DFT results

O impurity at the bcc Mo Σ5 (310)[001] symmetric tilt GB, interstitial solute, areal density 3.19 nm⁻² / r2SCAN + Landauer transport (remark: this method missed its lab check on pure metals' clean boundaries; may not be converged) / specific resistance added to the clean boundary's 0.347 fΩ m² / specific resistance 1.01 fΩ m² / mean electron reflection probability 55.5 % / Landauer conductance per area 0.5473 ×10¹⁵ S/m²